Compound  Symmetry  System  Theory  Remark  Result
(100)-oriented Fe₃Ni₂ surface  Pmna, no. 53  4.0 Å film  PBEsol+DMFT  -  largest lasting moment of a d shell in the paramagnet 2.449 μB; largest instantaneous moment of a d shell 2.710 μB
CuHgF₅  C2/m, no. 12  cadmium substituting for mercury, 1 in 4  PBEsol+DMFT  -  largest lasting moment of a d shell in the paramagnet 1.826 μB; largest instantaneous moment of a d shell 1.867 μB
Hf₃Fe₂Cu  P4/mmm, no. 123  -  PBEsol+DMFT  -  largest lasting moment of a d shell in the paramagnet 0.227 μB; largest instantaneous moment of a d shell 1.675 μB; mass enhancement of the quasiparticles 1.176
Hf₃MnIr₂  P4/mmm, no. 123  neutral vacancy on the manganese sublattice, 24-atom cell  PBEsol+DMFT  -  largest lasting moment of a d shell in the paramagnet 0.099 μB; largest instantaneous moment of a d shell 1.764 μB
HfZrTi₂N₄  P4/mmm, no. 123  -  PBEsol+DMFT  -  largest lasting moment of a d shell in the paramagnet 0.155 μB; largest instantaneous moment of a d shell 1.457 μB
Cr₄AgZnSe₈  I-4m2, no. 119  bromine substituting for selenium (next to 1 Ag and 3 Cr), 1 in 16  PBEsol+DMFT  -  largest lasting moment of a d shell in the paramagnet 3.318 μB; largest instantaneous moment of a d shell 3.525 μB
MnFePd₂Ni₄  Pmm2, no. 25  -  PBEsol+DMFT  -  largest lasting moment of a d shell in the paramagnet 3.723 μB; largest instantaneous moment of a d shell 3.852 μB
Sc2FePt  P4/mmm  (110) surface, 11.2 Å film  PBEsol+DMFT  -  largest lasting moment of a d shell in the paramagnet 1.924 μB; largest instantaneous moment of a d shell 2.344 μB; mass enhancement of the quasiparticles 2.930
Ca2VO4  Pbam  (010) surface, 9.2 Å film  PBEsol+DMFT  -  largest lasting moment of a d shell in the paramagnet 1.021 μB; largest instantaneous moment of a d shell 1.558 μB
Ta3VW2  P4/mmm  (110) surface, 4.5 Å film  PBEsol+DMFT  -  largest lasting moment of a d shell in the paramagnet 0.520 μB; largest instantaneous moment of a d shell 1.983 μB; mass enhancement of the quasiparticles 1.119
CoCu₅Al₄  C2/m, no. 12  neutral vacancy on the copper sublattice (next to 6 Al and 4 Cu), 30-atom cell  PBEsol+DMFT  -  largest lasting moment of a d shell in the paramagnet 0.713 μB; largest instantaneous moment of a d shell 1.516 μB
Mn4ZnN3  P63/mmc  Cd substituting for Zn, 25% Cd  PBEsol+DMFT  -  largest lasting moment of a d shell in the paramagnet 4.353 μB; largest instantaneous moment of a d shell 4.437 μB
CrPt  P4/mmm  (101) surface, 10.8 Å film  PBEsol+DMFT  not the ground state  largest lasting moment of a d shell in the paramagnet 3.889 μB; largest instantaneous moment of a d shell 4.055 μB
(010)-oriented MnPt₅Ni₆ surface  Cmmm, no. 65  5.6 Å film  PBEsol+DMFT  -  largest lasting moment of a d shell in the paramagnet 3.759 μB; largest instantaneous moment of a d shell 3.888 μB
(100)-oriented Mn₂Hg₅ surface  P4/mbm, no. 127  9.7 Å film  PBEsol+DMFT  -  largest lasting moment of a d shell in the paramagnet 3.787 μB; largest instantaneous moment of a d shell 3.845 μB
NbCrPt₆  P4/mmm, no. 123  -  PBEsol+DMFT  -  largest lasting moment of a d shell in the paramagnet 4.044 μB; largest instantaneous moment of a d shell 4.177 μB